Calculated properties

Ir<sub>4</sub>Ru<sub>2</sub>CrTi [P4/mmm] by HSE06 hybrid DFT (remark: doubtful: the cells may be in different spin or electronic states, so their differences needn't come from the stated change) -> energy of mixing from TiCrIr6 and TiCrRu6 in the P4/mmm structure 34.58 meV/atom
Ir<sub>2</sub>Ru<sub>4</sub>CrTi [Cmmm] by HSE06 hybrid DFT (remark: doubtful: the cells may be in different spin or electronic states, so their differences needn't come from the stated change) -> energy of mixing from TiCrIr6 and TiCrRu6 in the P4/mmm structure 10.97 meV/atom